First-principles data

Q: What does r2SCAN meta-GGA give for the tantalum nickel germanide TaNi15Ge4 (space group P4/mmm, tetragonal)?
A: The interband ε_2 at 0.5 eV is 24, the interband ε_2 at 0.75 eV is 47, the interband ε_2 at 1 eV is 58, the interband ε_2 at 1.25 eV is 70, the interband ε_2 at 1.5 eV is 53 and the interband ε_2 at 2 eV is 26.